{"compound": "InTi5", "space_group": "Cmmm, No. 65", "method": "PET-MAD-S 1.6 (machine-learned potential)", "shear modulus (Hill average) [GPa]": 49.85, "Young's modulus (Hill average) [GPa]": 128.0, "Poisson's ratio (Hill average)": 0.284, "longitudinal speed of sound in a polycrystal [km/s]": 5.489, "transverse speed of sound in a polycrystal [km/s]": 3.014, "elastic Debye temperature [K]": 382.7}
{"compound": "TiZr2HfO8", "space_group": "C2/m, No. 12", "system": "N-on-O substitution (next to 1 Hf and 2 Zr), 1 out of 24", "method": "hybrid DFT (HSE06)", "remark": "doubtful: it includes the strain energy of another functional's geometry", "substitution energy [eV]": 5.67}
{"compound": "SnSiGe2", "space_group": "P1, No. 1", "system": "neutral Ge vacancy defect (site 3 of 8), 32-atom cell, chemical potentials of the pure elements", "method": "mBEEF", "remark": "doubtful: it includes the strain energy of another functional's geometry", "formation energy [eV]": 2.31}
{"compound": "Mg5CaSe6", "space_group": "C2/m, No. 12", "system": "(010) surface plane, 17.6 Å thick layer", "method": "DFT-PBEsol", "surface energy [J/m²]": 0.88}
{"compound": "Ni5Si", "space_group": "Cmmm, No. 65", "system": "(010) surface plane, 20.4 Å thick layer", "method": "hybrid DFT (HSE06)", "remark": "doubtful: it includes the strain energy of another functional's geometry", "surface energy [J/m²]": 2.48}
{"compound": "SnInAgTe4", "space_group": "I-4, No. 82", "system": "As-on-Te substitution, 1 out of 20", "method": "DFT-PBEsol", "calculated widest gap near the Fermi level [eV]": 0.349, "calculated gap between filled and empty levels [eV]": 0.000}
{"compound": "PdNi3", "space_group": "P4/mmm", "system": "(110) surface, 7.3 Å film", "method": "mBEEF", "density of states within about 0.2 eV of the Fermi level [states/eV per atom]": 1.056, "spin polarisation near the Fermi level [%]": -73.89, "largest spin moment on one atom [μB]": 0.925}
{"compound": "β-BiCsS2", "space_group": "P21/c, No. 14", "measured": "band gap = 1.43 eV (β, CsSbS2 type)", "method": "MVS", "calculated widest gap near the Fermi level [eV]": 2.262, "calculated gap between filled and empty levels [eV]": 2.262}